Computed values

Calculations on Si(nPr)(OMe)3 adsorbed on bare RuO2(110) (molecular adsorption, coverage 0.85 nm⁻²) with rev-vdW-DF2 (remark: the same calculation in r2SCAN+rVV10 missed its lab check) yield an adsorption energy E_ads (negative = exothermic) of -2.50 eV.
Calculations on aluminum- and tantalum-doped TiO2 anatase (4 Al and 4 Ta in place of titanium in 8 formula units) (lowest-energy arrangement identified, zero stress, space group P2/c) with DFT (PBEsol) (remark: not checked against measurements) yield a lowest zone-centre optical mode frequency (24-atom cell, LO–TO splitting neglected) of 64 cm^-1 and a frequency of the hardest optical Γ mode in the 24-atom cell with no LO-TO correction of 896 cm^-1.